First-principles data

compound & symmetry & theory & remark & result & experiment \\
\hline
rhombohedral YScSe$_3$ & R3c & r2SCAN+rVV10 & - & enthalpy of formation -2.04 eV/atom & - \\
hexagonal Sc$_3$P$_2$Se & P6$_3$/mmc & r2SCAN meta-GGA & - & V/N 19.4 Å3/atom & - \\
orthorhombic Pd$_4$GaSi & Pnma & r2SCAN meta-GGA & - & gallium electric field gradient (V$_{zz}$) 5.92 ×10²¹ V/m²; asymmetry parameter η of the Ga EFG tensor 0.66; abs(C$_Q$) for Ga 24.5 MHz; highest pure quadrupole resonance frequency of gallium 13.1 MHz; silicon electric field gradient (V$_{zz}$) 1.02 ×10²¹ V/m²; asymmetry parameter η of the Si EFG tensor 0.45 & - \\
Ba2PdRhO6 & C2/m & r2SCAN meta-GGA & - & magnetization 0.084 T; Fermi-level spin polarization -97 % & - \\
Y4PtIn3 & P4/mmm & r2SCAN meta-GGA & - & enthalpy of formation -0.78 eV/atom & - \\
BaSi7N10 & Pc & r2SCAN meta-GGA & - & E(VB) − E(VB−1) 0.00 eV & - \\
tetragonal NbMoAl$_6$ & P4/mmm & r2SCAN meta-GGA & - & second-order elastic constant C$_{11}$ 255 GPa; second-order elastic constant C$_{12}$ 113 GPa; second-order elastic constant C$_{13}$ 62.5 GPa; second-order elastic constant C$_{33}$ 292 GPa; second-order elastic constant C$_{44}$ 115 GPa; second-order elastic constant C$_{66}$ 147 GPa & - \\
monoclinic Mg$_3$VO$_4$ & P2/c & r2SCAN+U & - & 3d-projected electron count per V site in the occupied bands 3.6; occupied V 3d band center relative to the valence band maximum -1.15 eV; 2p-projected electron count per O site in the occupied bands 5.4; occupied O 2p band center relative to the valence band maximum -4.95 eV & - \\
rhombohedral Na$_2$Nb$_4$O$_{11}$ & R$\bar{3}$c & r2SCAN meta-GGA & - & E above hull 8 meV per atom; cohesive energy (E$_{coh}$) 6.29 eV/atom; theoretical density 4.81 g/cm3 & Na2Nb4O11 (C2/c): density 4.82 g/cm³ (X-ray density) \\
monoclinic AuRhTe$_4$ & P2/m & r2SCAN+rVV10 & - & average atomic basin volume of gold from Bader analysis 23.9 Å3; average atomic basin volume of rhodium from Bader analysis 17.9 Å3; average atomic basin volume of tellurium from Bader analysis 29.0 Å3 & - \\
Ba5YO6 & C2/m & r2SCAN meta-GGA & - & CIE L* 25; a* (CIELAB colour) -2; yellowness (b*) -15; chroma (C*$_{ab}$) 16 & - \\
monoclinic BiFeCr$_2$O$_8$ & C2/m & r2SCAN meta-GGA & - & average spin moment per Fe atom including induced moments 4.78 μB; average spin moment per Cr atom including induced moments 1.9 μB & - \\
Y2NiRuGa4 & Amm2 & r2SCAN meta-GGA & - & average Y Bader charge 1.66 e; average Ni Bader charge -0.87 e; average Ru Bader charge -1.26 e; average Ga Bader charge -0.30 e & - \\
orthorhombic C$_5$H$_8$N$_2$O$_2$ & Pnma & r2SCAN+rVV10 & - & enthalpy of formation -0.32 eV/atom & - \\
orthorhombic SrCaSn$_2$O$_6$ & Pmc2$_1$ & r2SCAN meta-GGA & - & second-order elastic constant C$_{11}$ 280 GPa; second-order elastic constant C$_{12}$ 107 GPa; second-order elastic constant C$_{13}$ 101 GPa; second-order elastic constant C$_{22}$ 264 GPa; second-order elastic constant C$_{23}$ 116 GPa; second-order elastic constant C$_{33}$ 276 GPa & - \\
monoclinic TiP$_4$O$_{12}$ & C2/c & r2SCAN meta-GGA & - & calculated E$_g$^dir 2.93 eV & - \\
tetragonal K$_2$PdBr$_2$Cl$_4$ & I4/mmm & r2SCAN+rVV10 shifted to the HSE06 gap & - & static refractive index n(0) 2.18; clamped-ion dielectric permittivity ε(∞) 4.76; RI at 589 nm 2.56; optical birefringence (λ → ∞) 0.197; double refraction for 589 nm light 0.430; direct optical absorption onset E$_{onset}$ at 1 μm⁻¹ 2.29 eV & - \\
trigonal BaLaCu$_2$As$_2$ & P$\bar{3}$m1 & r2SCAN meta-GGA & - & Fermi-level density of states 0.55 per eV per atom & - \\
orthorhombic Sc$_7$Ir$_2$Te$_2$ & Imm2 & r2SCAN meta-GGA & - & imaginary part of the interband dielectric function at 3 eV 11; imaginary part of the interband dielectric function at 5 eV 7.9 & - \\
Sc4NiRu2In & R-3m & r2SCAN meta-GGA & - & abs(C$_Q$) for Ru 11.1 MHz; highest pure quadrupole resonance frequency of ruthenium 3.34 MHz; indium electric field gradient (V$_{zz}$) -1.81 ×10²¹ V/m²; asymmetry parameter η of the In EFG tensor 0.00; abs(C$_Q$) for In 33.8 MHz; highest pure quadrupole resonance frequency of indium 5.64 MHz & - \\
LiPuBr3 & P21/m & HSE06 hybrid DFT & - & calculated band gap E$_g$ 1.16 eV & - \\
tetragonal La$_2$RhCuAs$_2$O$_2$ & P$\bar{4}$m2 & r2SCAN meta-GGA & - & ρλ along the worst axis 535 ×10⁻¹⁶ Ω m² & - \\
trigonal LiBiHgF$_6$ & P$\bar{3}$1c & r2SCAN shifted to the HSE06 gap & - & static refractive index n(0) 1.70; clamped-ion dielectric permittivity ε(∞) 2.87; RI at 589 nm 1.73; optical birefringence (λ → ∞) 0.014; double refraction for 589 nm light 0.013; Abbe number 31 & - \\
Sr2DyCu2GaO7 & Ima2 & r2SCAN meta-GGA & - & enthalpy of formation -2.38 eV/atom & - \\
YTa3Se6 & P6322 & r2SCAN shifted to the HSE06 gap & - & static refractive index n(0) 3.46; clamped-ion dielectric permittivity ε(∞) 12.0; RI at 589 nm 4.31; optical birefringence (λ → ∞) 0.402; double refraction for 589 nm light 1.296; direct optical absorption onset E$_{onset}$ at 1 μm⁻¹ 1.36 eV & - \\
monoclinic Y$_2$MgVO$_6$ & C2/m & HSE06 hybrid DFT & - & magnitude of the largest V magnetic moment within atomic spheres 0.78 μB & - \\
tetragonal Zr$_3$Ni$_2$ & P4/mbm & r2SCAN meta-GGA & elastically unstable & second-order elastic constant C$_{11}$ 134 GPa; second-order elastic constant C$_{12}$ 169 GPa; second-order elastic constant C$_{13}$ 104 GPa; second-order elastic constant C$_{33}$ 176 GPa; second-order elastic constant C$_{44}$ 42.8 GPa; second-order elastic constant C$_{66}$ 49.0 GPa & - \\
triclinic Y$_7$Ta$_3$O$_{18}$ & P$\bar{1}$ & r2SCAN meta-GGA & - & V/N 12.8 Å3/atom & - \\
trigonal CaGaIrO$_6$ & P$\bar{3}$1c & r2SCAN meta-GGA & - & log-log slope of magnetic moment versus volume 0.22; K 97.7 GPa & - \\
orthorhombic Y$_3$Ir$_3$Si$_2$ & Pnma & r2SCAN meta-GGA & - & average Y Bader charge 1.71 e; average Ir Bader charge -2.08 e; average Si Bader charge 0.55 e & - \\
hexagonal CaAg$_4$Al$_6$ & P$\bar{6}$m2 & r2SCAN meta-GGA & - & hyperbolic bandwidth 0.00 eV; average imaginary part of the interband relative permittivity (800–2500 nm) 57 & - \\
monoclinic La$_{12}$Co$_5$Ga & C2/m & r2SCAN meta-GGA & - & V/N 27.6 Å3/atom & - \\